- methylated amorphous SiO2 (a model of SiOCH), with 2.8 Si-CH3 and 1.4 OH per nm², carrying the product of O-H* + MoCp2H2 → O-MoH2(C5H5)* + CpH, H2 adsorbed, 1.45 nm² of surface per supercell: optB88-vdW//r²SCAN+rVV10 (remark: not checked against measurements; one patch of a glass that a learned potential made; the slab may have a lower form) molecular adsorption energy (negative if bound) -0.24 eV
- amorphous TiO2 with 4.1 OH/nm² after O-H* + Ru(cymene)(chd) → O-Ru(cymene)(chd·H)*, reaction Ru(cymene)(chd·H)* + H2 → Ru(chd·H)(H2)* + cymene (with the co-reactant's H-H bond parted), cell footprint 1.46 nm², gas pressure set to 10 Pa: transition-state theory on r²SCAN+rVV10 (remark: not checked against measurements; a lower path may exist; an approximate top, which may be no true saddle; one patch of a glass that a learned potential made; with estimated vibrations) log10 of the prefactor of the reaction from the adsorbed state in s⁻¹ (250 °C) 11.4, log10 of the rate constant of the reaction from the adsorbed state in s⁻¹ (250 °C) -4.7
- bare TiN(100), inhibitor layer of iodoethane (bound by EtI → C2H5* + I*), 1.78 nm² cell: rev-vdW-DF2//r²SCAN+rVV10 (remark: r2SCAN+rVV10 missed its lab check on layers' densities and losses; its electronic state is in doubt) saturation coverage (until sites run out or further molecules gain over 0.6 eV less than the first) 2.2 molecules per nm²
- a-HfO2 slab with 6.7 surface OH per nm², inhibitor layer of benzoic acid (bound by PhCOOH + OH* → C7H5O2* + H2O), 1.19 nm² of surface per supercell: r²SCAN+rVV10 (remark: this method missed its lab check on layers' densities and losses; one patch of a glass that a learned potential made) saturation coverage (until sites run out or further molecules gain over 1.0 eV less than the first) 5.0 molecules per nm²
- Mo (110), bare, MoO2Cl2 adsorbed on a full inhibitor layer of pinacolborane (bound by HBpin → BC6H12O2* + ½ H2; 2.6 per nm²), 1.54 nm² of surface per supercell: transition-state theory on r²SCAN+rVV10 (remark: not checked against measurements; the adsorbed precursor is ionized, so this holds only at about one per cell; with estimated vibrations) Arrhenius activation energy of molecular desorption (400 °C) 0.92 eV, log10 of the prefactor of molecular desorption in s⁻¹ (400 °C) 16.4, log10 of the rate constant of molecular desorption in s⁻¹ (250 °C) 7.5, log10 of the rate constant of molecular desorption in s⁻¹ (400 °C) 9.5, log10 of the rate constant of molecular desorption in s⁻¹ (550 °C) 10.8
- amorphous Si3N4 with 4.3 NH2 and 4.3 NH per nm², reaction CCTBA → Co2(CO)5(C6H10)* + CO (CCTBA = dicobalt hexacarbonyl tert-butylacetylene), 1.16 nm² cell, gas at 10 Pa: transition-state theory on optB88-vdW//r²SCAN+rVV10 (remark: r2SCAN+rVV10 missed its lab check on sticking probabilities; a lower, reacted state exists; its edge-sharing tetrahedra may be unusually reactive; one patch of a glass that a learned potential made; the adsorbed and transition states count from slightly different forms of the surface; the reference surface relaxed to a lower form; the slab has a lower form) Arrhenius activation energy of the reaction from the adsorbed state (250 °C) 1.25 eV, log10 of the rate constant of the reaction from the adsorbed state in s⁻¹ (250 °C) 2.5
- amorphous MoO3 with 4.1 OH per nm² (a model of molybdenum's native oxide), carrying the product of O-H* + Mo(NMe2)4 → O-Mo(NMe2)3* + HNMe2, reaction Mo(NMe2)3* + H2 → MoH(NMe2)2* + HNMe2, 1.46 nm² of surface per supercell: optB88-vdW//r²SCAN+rVV10 (remark: not checked against measurements; a structure isn't fully relaxed; its electronic state is in doubt; one patch of a glass that a learned potential made; the precursor's own reaction is doubtful) reaction energy (from the separated reactants to the separated products) 0.69 eV, desorption energy of the gaseous product 0.79 eV
- hydroxylated monoclinic ZrO2(-111), with 4.5 bridging OH per nm², carrying the product of Ru(dmbd)(CO)3 → Ru(dmbd)(CO)2* + CO, reaction Ru(dmbd)(CO)2* + H2 → Ru(dmbd)(CO)(H2)* + CO, 1.33 nm² of surface per supercell: rev-vdW-DF2//r²SCAN+rVV10 (remark: not checked against measurements) activation barrier (from the adsorbed state) 1.77 eV, transition-state energy (relative to the separated reactants) 1.61 eV, reaction energy (from the separated reactants to the adsorbed products) 1.30 eV, reaction energy (from the separated reactants to the separated products) 1.37 eV, desorption energy of the gaseous product 0.07 eV
- AlN(0001), with NH2 on three in four of the top Al atoms and NH3 on the rest, carrying the product of Mo(cht)(CO)3 → Mo(cht)(CO)2* + CO, H2 adsorbed, 1.00 nm² cell: r²SCAN+rVV10 (remark: not checked against measurements; the polar slab has an unscreened field) molecular adsorption energy (negative if bound) -0.08 eV
- Cu (111), bare, reaction [C5H9O2]* + Ru(tmm)(CO)3 → [C5H9O2]Ru(tmm)(CO)2* + CO (Ru(tmm)(CO)3 = tricarbonyl(trimethylenemethane)ruthenium) at a full inhibitor layer of pivalic acid (bound by tBuCOOH → C5H9O2* + ½ H2; 3.4 per nm²), cell footprint 1.48 nm², gas pressure set to 10 Pa: transition-state theory on rev-vdW-DF2//r²SCAN+rVV10 (remark: not checked against measurements; a higher saddle may lie on the way; an unconfirmed saddle; with estimated vibrations) log10 of the rate constant of the reaction from the adsorbed state in s⁻¹ (250 °C) -15.8
- dimerized Si(100)-(2×1) surface saturated with one Cl atom per dimer atom, tricarbonyl(trimethylenemethane)ruthenium adsorbed, 1.18 nm² of surface per supercell: r²SCAN+rVV10 change in the cell's dipole moment on adsorption (positive if its positive end points outward) 0.11 e Å, zero-point correction to the adsorption energy 0.01 eV, harmonic entropy of adsorption (250 °C, 1 bar) -169 J/(mol K)
- hydroxylated wurtzite ZnO(0001), with 5.6 bridging OH per nm², reaction [C6H6N]* + Hf(NMe2)4 → NMe2* + [C6H6N]Hf(NMe2)3 (Hf(NMe2)4 = tetrakis(dimethylamido)hafnium) at a full inhibitor layer of aniline (bound by aniline + OH* → C6H6N* + H2O; 4.9 per nm²), less one molecule per cell,, 1.44 nm² cell: optB88-vdW//r²SCAN+rVV10 (remark: not checked against measurements; a surface atom is drawn up, over an unknown barrier; in the adsorbed product the ligand only bridges to the surface; other bonds change too; the polar slab has an unscreened field) reaction energy (from the separated reactants to the adsorbed products) 1.15 eV
- clean TiC(100) surface, tetrakis(dimethylamido)hafnium adsorbed on a full inhibitor layer of butanethiol (bound by BuSH → C4H9S* + H*; 2.5 per nm²), less one molecule per cell,, 1.21 nm² of surface per supercell: rev-vdW-DF2//r²SCAN+rVV10 (remark: not checked against measurements; crowded by its periodic images) molecular adsorption energy (negative if bound) -1.71 eV
- W (110), bare, (cyclopentadienyl)trimethoxohafnium adsorbed on a full inhibitor layer of butanethiol (bound by BuSH → C4H9S* + ½ H2; 6.1 per nm²), less one molecule per cell,, cell footprint 1.48 nm², gas pressure set to 10 Pa: transition-state theory on r²SCAN+rVV10 (remark: not checked against measurements; the reference layer relaxed to a lower form; with estimated vibrations) log10 of the equilibrium fractional coverage by the intact molecule, ignoring reactions (250 °C) -8.3
- wurtzite CoO(0001) with 5.7 bridging OH per nm² (a model of native cobalt oxide), H2O adsorbed on a full inhibitor layer of butylphosphonic acid (bound by BuPO3H2 → PC4H10O3* + H*; 2.8 per nm²), 1.40 nm² of surface per supercell: HSE06-D3(BJ)//r²SCAN+rVV10 (remark: r2SCAN+rVV10 missed its lab check on layers' densities and losses; includes a rearrangement of the surface) molecular adsorption energy (negative if bound) -0.36 eV
- amorphous Al2O3 with 7.2 OH per nm², reaction O-[C3H9Si]* + WOCl4 → O-WCl4(O[C3H9Si])* at a full inhibitor layer of (dimethylamino)trimethylsilane (bound by SiMe3(NMe2) + H* → SiC3H9* + C2H7N; 2.7 per nm²), 1.11 nm² cell: r²SCAN+rVV10 (remark: one patch of a glass that a learned potential made; the slab has a lower form) reacting Si-O distance at the transition state (shorter of two) 1.95 Å, reacting Si-O distance at the transition state (longer of two) 2.14 Å, reacting W-O distance at the transition state 1.97 Å
- a-WO3 with 4.1 OH/nm² (W native oxide model), reaction O-H* + MoO2Cl2 → O-MoO2Cl* + HCl at a full inhibitor layer of 3-hexyne (bound by hexyne + H* → C6H11*; 2.7 per nm²), 1.46 nm² of surface per supercell: HSE06-D3(BJ)//r²SCAN+rVV10 (remark: not checked against measurements; one patch of a glass that a learned potential made) reaction energy (from the separated reactants to the adsorbed products) 0.49 eV, reaction energy (from the separated reactants to the separated products) 0.81 eV
- bare Ru(0001), reaction C6H13S* → C6H13* + S* at a full inhibitor layer of hexanethiol (bound by HexSH → C6H13S* + ½ H2; 5.7 per nm²), 1.57 nm² cell: transition-state theory on rev-vdW-DF2//r²SCAN+rVV10 (remark: r2SCAN+rVV10 missed its lab check on layers' densities and losses; the products may lie far above their lowest places; with estimated vibrations) log10 of the reverse rate constant in s⁻¹ (250 °C) 10.0
- bare cubic TaN(100), distorted, reaction RuCpEt(CO)2 → Ru(C5H5)(CO)2* + Et* (RuCpEt(CO)2 = dicarbonyl(cyclopentadienyl)(ethyl)ruthenium), cell footprint 1.54 nm², gas pressure set to 10 Pa: transition-state theory on r²SCAN+rVV10 (remark: this method missed its lab check on sticking probabilities; a structure isn't fully relaxed; the ideal slab's distortion is peculiar to this cell) log10 of the net rate per site in s⁻¹, ignoring competing reactions (150 °C) 4.2, log10 of the net rate per site in s⁻¹, ignoring competing reactions (250 °C) 4.2, log10 of the net rate per site in s⁻¹, ignoring competing reactions (350 °C) 4.1, log10 of the net rate per site in s⁻¹, ignoring competing reactions (450 °C) 4.1
- H-terminated Si0.5Ge0.5(100)-(2×1) (one H per dimer atom), reaction Si3H8 → SiH(SiH3)2* + H* (opening one of the surface's Si-Ge bonds), 1.22 nm² of surface per supercell: rev-vdW-DF2//r²SCAN+rVV10 (remark: r2SCAN+rVV10 missed its lab check on barriers; one random arrangement of the alloy) activation barrier (from the adsorbed state) 1.87 eV, transition-state energy (relative to the separated reactants) 1.42 eV
- disordered RuO2 on Ru(0001) with an OH density of 3.8 nm⁻² (ruthenium native-oxide model), reaction O-H* + hexyne → O-(hexyne·H)* (hexyne = 3-hexyne), cell footprint 1.57 nm², gas pressure set to 10 Pa: transition-state theory on rev-vdW-DF2//r²SCAN+rVV10 (remark: this method missed its lab check on sticking probabilities; a structure isn't fully relaxed; its electronic state is in doubt; one patch of a glass that a learned potential made; other bonds change too; the path was followed in a higher electronic state; the product can fall back, so it assumes a further step that takes 1 s; with estimated vibrations) log10 of the net rate per site in s⁻¹, ignoring competing reactions (150 °C) -6.3, log10 of the net rate per site in s⁻¹, ignoring competing reactions (250 °C) -5.3, log10 of the net rate per site in s⁻¹, ignoring competing reactions (350 °C) -4.7, log10 of the net rate per site in s⁻¹, ignoring competing reactions (450 °C) -5.8